Crystal; Space group; Functional; Remark; Result
IrSi64; R-3m; r²SCAN; -; "EFG Vzz (Ir) 35.1 ×10²¹ V/m²; iridium electric field gradient (EFG) asymmetry parameter 0.00; magnitude of CQ(Ir) 692 MHz; highest Ir NQR frequency 346 MHz"
Sr3Co4Sn4; I-43m; r²SCAN; -; Curie-Weiss temperature θCW 65 K
monoclinic intermetallic Ba₅NiAg; C2/c; r²SCAN; -; "EFG Vzz (Ni) 1.34 ×10²¹ V/m²; nickel electric field gradient (EFG) asymmetry parameter 0.91; magnitude of CQ(Ni) 5.25 MHz; highest Ni NQR frequency 2.96 MHz; EFG Vzz (Ag) -4.94 ×10²¹ V/m²; silver electric field gradient (EFG) asymmetry parameter 0.49"
Nd3UO6Cl3; P63/m; r²SCAN; 4f levels left out; E_form (SOC) -3.381 eV atom⁻¹